Calculated properties

[r²SCAN+rVV10] a shorted capacitor of wurtzite Al0.67Sc0.33N (0001) between Ti-ended TiN(111) electrodes, 8 cation planes thick, ordered alloy with zigzag chains of the rarer cation, rock-salt TiN strained to fit the film, abrupt single-domain model, with Ta in place of the metal of the electrode's first plane at its top interface, polarized away from the top interface, at the interface that the polarization points away from (remark: not checked against measurements; the electrode is strained by up to 5.6%; an electrode reconstructed): distance from the film's outermost cations to the electrode's first plane = 2.52 Å, buckling of the electrode's first plane = 0.13 Å, Bader charge of the nearer half of the electrode = 4.97 e/nm², mean Bader charge of the film's outermost N = -2.11 e, greatest height of the film's N beyond its outermost cations = 0.88 Å
[r²SCAN+rVV10] ferroelectric o-phase (Pca21) Hf0.5Zr0.5O2 (001) layer between two grounded W (110) contacts, 8 cation planes thick, ordered alloy, bcc W strained to fit the film, abrupt single-domain model, polarization counted from cubic fluorite, with Pt in place of the metal of the electrode's first plane at its top interface, polarized away from the top interface, at the interface that the polarization points toward (remark: not checked against measurements; an electrode reconstructed): distance from the film's outermost cations to the electrode's first plane = 2.58 Å, buckling of the electrode's first plane = 0.33 Å, Bader charge of the nearer half of the electrode = 0.25 e/nm², mean Bader charge of the film's outermost O = -1.26 e, greatest height of the film's O beyond its outermost cations = 0.93 Å
[r²SCAN+rVV10] Mo(110)/w-Al0.67Sc0.33N(0001)/Mo(110) capacitor in short circuit, 8 cation planes thick, ordered alloy with zigzag chains of the rarer cation, bcc Mo strained to fit the film, abrupt single-domain model, with Pt in place of the metal of the electrode's first plane at its top interface, polarized toward the top interface, at the interface that the polarization points away from (remark: not checked against measurements; an electrode reconstructed): distance from the film's outermost cations to the electrode's first plane = 2.55 Å, buckling of the electrode's first plane = 0.28 Å, Bader charge of the nearer half of the electrode = 3.64 e/nm², mean Bader charge of the film's outermost N = -2.01 e, greatest height of the film's N beyond its outermost cations = 0.87 Å
[r²SCAN+rVV10] a shorted capacitor of polar (Pca21) Hf0.5Zr0.5O2 (001) between Pd(110) electrodes, 8 cation planes thick, ordered alloy, fcc Pd strained to fit the film, abrupt single-domain model, polarization counted from cubic fluorite, at the interface that the polarization points away from (remark: not checked against measurements; an electrode reconstructed): distance from the film's outermost cations to the electrode's first plane = 2.99 Å, buckling of the electrode's first plane = 0.69 Å, Bader charge of the nearer half of the electrode = 1.43 e/nm², mean Bader charge of the film's outermost O = -1.14 e, greatest height of the film's O beyond its outermost cations = 1.34 Å